First-principles data

lead aluminum niobium oxide Pb2AlNbO6 (Fm-3m) / DFT (PBEsol) / me* 0.56 mₑ
InGa2AlAs4 (Pmm2) / MACE-MPA-0 (machine-learned potential) / lowest zone-centre optic mode frequency (negative when imaginary) 56.31 cm⁻¹